[DFT (PBEsol)] MnNi6 (#166): energy of formation = 0.02 eV/atom
[DFT (r2SCAN)] V4FeO4 (#87): energy of formation = -1.47 eV/atom
[DFT-LDA] Li2CdIn (Fm-3m): energy of formation = -0.34 eV/atom
[PET-OMat-S (machine-learned potential)] Fe2NiPb (P4/mmm): energy of formation = 0.33 eV/atom